Calculated properties

manganese(III) arsenate (Cc, No. 9) was studied in r2SCAN+U, where its nearest-neighbour bond length d(As–O) equals 1.71 Å and its nearest-neighbour bond length d(Mn–O) equals 1.91 Å.